Computed values

Formula, Space group, System, Theory, Remark, Result
monoclinic Sn4ZrGeS12, "C2/m, no. 12", -, vdW-DF, doubtful: it includes the strain energy of another functional's geometry, formation energy per atom -0.69 eV/atom
tetragonal MoSiC2, "P-4m2, no. 115", -, PBEsol, -, compression modulus 217 GPa
MgSc5Pt4, P4/mmm, -, r2SCAN, -, volume 18.7 Å^3/atom
tetragonal Mg3Zn2Sn (110), "P4/mmm, no. 123", 7.0 Å film, LDA, -, mean density of states in a window of roughly ±0.2 eV centred on EF 0.374 states/eV per atom
triclinic In2Sb2Se3Te3, "P1, no. 1", "sulfur replacing tellurium (S(Te)) (site 3 of 3), 1 in 9", r2SCAN+D3(BJ), "doubtful: the cells may differ in a second way, such as a distortion that only some of them made, so their differences needn't come from the stated change", unit-cell parameter a 4.145 Å; length of lattice vector b 7.160 Å; length of lattice vector c 10.22 Å; average of the 3 shortest interatomic distances from the doping site 2.659 Å; change in average atomic volume 1.298 %
orthorhombic V5Ge (100), "Cmmm, no. 65", 4.1 Å film, BLYP, -, mean density of states in a window of roughly ±0.2 eV centred on EF 1.248 states/eV per atom
monoclinic Zn2Si2P3As, "C2, no. 5", "tin replacing arsenic (Sn(As)), 1 in 4", HLE16, -, total spin moment per cell 1 μ_B; maximum site-projected spin moment 0.356 μ_B
CsRbHCl, R3m, -, HSE06, -, formation energy per atom -1.11 eV/atom
Mg2OS, Pmmn, "P substituting for S, 1 in 8", r2SCAN, -, energy of substitution 3.35 eV
HfTa3Nb2N6, P3m1, "neutral Nb vacancy (site 1 of 2), 48-atom cell", HSE06, -, mean density of states in a window of roughly ±0.4 eV centred on EF 0.206 states/eV per atom
tetragonal Pt2CuGa, "I4/mmm, no. 139", -, r2SCAN+SOC, -, mean density of states in a window of roughly ±0.2 eV centred on EF 0.248 states/eV per atom; mean carrier speed at the Fermi energy 9.473 10⁵ m/s
MgYAuAg, -, "(110) film, about 7 Å thick", r2SCAN, -, E_vac − EF 3.51 eV
NiAgCu4, P-3m1, "(11-20) surface, 7.8 Å film", r2SCAN, -, E_vac − EF 4.31 eV
cubic Zr3Zn3N, "Fd-3m, no. 227", -, HSE12, -, mean density of states in a window of roughly ±0.4 eV centred on EF 0.485 states/eV per atom
cubic IrAsTe (001), "P2_13, no. 198", 12.3 Å film, HISS, -, calculated bandgap 1.08 eV
TiVO4, I-4m2, -, AM05, -, mean density of states in a window of roughly ±0.4 eV centred on EF 0.464 states/eV per atom; spin polarization near the Fermi level 84.61 %; maximum site-projected spin moment 0.899 μ_B
orthorhombic Ag5Al (010), "Cmmm, no. 65", 18.1 Å film, r2SCAN, -, surface energy 1.04 J/m^2
tetragonal Mg9In4, "I4/m, no. 87", "calcium replacing magnesium (Ca(Mg)) (site 3 of 3), 1 in 27", optB88-vdW, -, mean density of states in a window of roughly ±0.4 eV centred on EF 0.399 states/eV per atom
monoclinic PtCuAl4 (001), "C2/m, no. 12", 21.1 Å film, PET-OMAD-S (machine-learned potential), -, surface energy 1.83 J/m^2
NbRh2Al3, -, "(110) film, about 8 Å thick (on the ordered crystal's own axes), with Ti for the outermost Al", HSE06, -, mean density of states in a window of roughly ±0.2 eV centred on EF 0.438 states/eV per atom
W3Mo2, Fmmm, "(010) surface, 6.7 Å film", optB88-vdW, -, E_vac − EF 4.99 eV
monoclinic Ti2Ta, "P2_1/m, no. 11", -, HSE06, -, mean density of states in a window of roughly ±0.4 eV centred on EF 0.838 states/eV per atom
monoclinic HfTiS2Se2, "Pm, no. 6", -, r2SCAN+D3(BJ), -, average interlayer distance d 5.977 Å
tetragonal ThPd2Ge2, "I4/mmm, no. 139", -, r2SCAN, -, volume 18.9 Å^3/atom